Computed values

MoRh3Ga2 (space group P4/mmm) | PET-OMat-S (machine-learned potential) (remark: without LO-TO splitting) | ω_max(Γ): 230 cm⁻¹
Hf2Ti2As (space group P-3m1) | HSEsol | bulk modulus: 118 GPa